[DFT (r2SCAN)] Y3Hg2Ga (P4/mmm), on the lattice of Y3Au2Ga: lowest optical phonon frequency at Γ (imaginary shown as negative) = 55.36 1/cm
[DFT (r2SCAN)] TiRuCu2 (#123): cell volume per atom = 12.9 Å3/atom
[GW (G0W0@r²SCAN)] Au2ZnSiS4 (#82): calculated Eg (direct) = 1.603 eV
[rVV10] Sn2TiSe4Te2 (#12), 6 GPa: largest Te–ligand distance in the first coordination shell = 2.932 angstrom, ΔV/V = -13.96 %
[HISS] Pt3Ni2 (#12), constrained to the Rh3Ni2 lattice: DOS within ~0.2 eV of EF = 0.333 states/eV per atom, spin polarisation in the vicinity of the Fermi level = -37.95 %, maximum local spin moment = 1.026 Bohr magnetons
[hybrid DFT (HSE06)] Ga4AlP2As3 (R3m), -1.5% biaxial strain in the (0001) plane: perpendicular strain ε⊥ along the (0001) normal = 0.687 %
[DFT (PBEsol)] Sc2TlO4F (#12): lowest optical phonon frequency at Γ (imaginary shown as negative) = -166.1 1/cm, relative permittivity εr (electronic contribution, averaged over directions) = 5.922, direction-averaged n(0) = 2.433
[PET-OMAD-S (machine-learned potential)] SrAg2SnSi (#107): stiffness matrix element C44 = 37.34 GPa, Poisson's ratio (Hill) = 0.301, speed of sound (longitudinal, polycrystalline) = 3.966 km/s, isotropic aggregate VS = 2.114 km/s, Debye temperature (elastic) = 250.9 K
[SevenNet-0 (machine-learned potential)] Pd3Pt3GeSi2 (#174) (remark: without LO-TO splitting): highest-frequency Γ mode without LO–TO splitting = 317 1/cm
[hybrid DFT (HSE06)] Ca3Zn2Ga (#123), under biaxial strain of +0.5% in the (100) plane: DOS within ~0.2 eV of EF = 0.495 states/eV per atom, ΔE vs. the undeformed cell = 0.229 meV atom⁻¹, mean in-plane normal stress in the tension-positive convention = 0.285 GPa
[GFN1-xTB (tight binding)] ordered Al0.25In0.75N (#215): cell volume per atom = 16.0 Å3/atom
[DFT (PBEsol)] Ag2CuSbSe4 (#82) (remark: without LO-TO splitting): highest-frequency Γ mode without LO–TO splitting = 212 1/cm
[DFT (r2SCAN)] ZnAlBiTe (#160), constrained to the ZnAlSbTe lattice: mean NN distance = 2.649 angstrom, avg. NN distance at the Bi site (4 neighbors) = 2.670 angstrom
[MACE-MPA-0 (machine-learned potential)] V2Cr3 (#139), under biaxial strain of -1% in the (110) plane: cell volume per atom = 12.2 Å3/atom
[optPBE-vdW] B2 CoHf (Pm-3m), on the lattice of CoIn: DOS within ~0.2 eV of EF = 1.111 states/eV per atom, average Fermi velocity = 3.700 10⁵ m/s, spin polarisation in the vicinity of the Fermi level = -14.38 %, maximum local spin moment = 0.498 Bohr magnetons
[DFT (r2SCAN)] AlGa3P2Sb2 (#5), -3% (100) biaxial strain, out-of-plane dimension fixed (remark: without LO-TO splitting): highest-frequency Γ mode without LO–TO splitting = 461 1/cm
[DFT (PBEsol)] Li3Zr3PdPt2Ga3 (#44): polycrystalline shear modulus in the Voigt-Reuss-Hill approximation = 67.97 GPa, polycrystalline Young's modulus (Hill) = 174.9 GPa, maximum zone-centre vibrational frequency of the computational cell = 407.2 1/cm, ΔH_mix relative to LiZrPtGa (F-43m) and LiZrPdGa (F-43m) = 0.026 meV atom⁻¹, Poisson's ratio (Hill) = 0.287, speed of sound (longitudinal, polycrystalline) = 5.026 km/s
[hybrid DFT (HSE06)] HfN (#194) (remark: doubtful: it includes the strain energy of another functional's geometry): formation energy from the elements = -1.87 eV atom⁻¹ [experiment: HfN (B1, Fm-3m): formation enthalpy = -88.2 kcal/mol (298 K)]
[DFT-LDA] SrMg2Zn2 (#12): cell volume per atom = 23.3 Å3/atom
[DFT (PBEsol)] Sc2GaN3 (#139), under biaxial strain of -1% in the (001) plane: cell volume per atom = 10.5 Å3/atom
[rVV10] AsPO2F6 (#2), 8 GPa: cell volume per atom = 10.7 Å3/atom
[DFT (PBEsol)] Hf3Ru2Fe (#123) (remark: without LO-TO splitting): highest-frequency Γ mode without LO–TO splitting = 239 1/cm
[PET-MAD-S 1.6 (machine-learned potential)] TaRhPt (P63/mmc) (remark: without LO-TO splitting): highest-frequency Γ mode without LO–TO splitting = 204 1/cm
[DFT (r2SCAN)] Sn2HfGeN4 (#8), +3% uniaxial strain parallel to [010]: ΔE vs. the undeformed cell = 7.560 meV atom⁻¹, σ (uniaxial, tension positive) = 5.183 GPa
[DFT (PBEsol)] Hf2C (#162), constrained to the Nb2C lattice (remark: without LO-TO splitting): highest-frequency Γ mode without LO–TO splitting = 690 1/cm
[optB88-vdW] Sc2Rh3In2 (#166): DOS within ~0.2 eV of EF = 0.501 states/eV per atom
[DFT (PBEsol)] RbTlSe (#160): stiffness matrix element C13 = 14.10 GPa, stiffness matrix element C33 = 24.02 GPa, stiffness matrix element C44 = 10.74 GPa, Poisson's ratio (Hill) = 0.309, speed of sound (longitudinal, polycrystalline) = 2.128 km/s, isotropic aggregate VS = 1.119 km/s
[DFT (r2SCAN)] CsPSSe2 (#71): calculated Eg (direct) = 1.641 eV
[DFT (r2SCAN)] SnSiO4 (I-4): cell volume per atom = 17.9 Å3/atom
[DFT (r2SCAN)] ordered Sn0.5Ge0.5O2 (#119), under biaxial strain of -1% in the (001) plane: cell volume per atom = 11.9 Å3/atom
[hybrid DFT (HSE06)] Zr2TiN (#194): calculated electronic band gap = 0.00 eV
[hybrid DFT (HSE06)] RhNiP (#216) (remark: doubtful: it includes the strain energy of another functional's geometry): formation energy from the elements = -0.75 eV atom⁻¹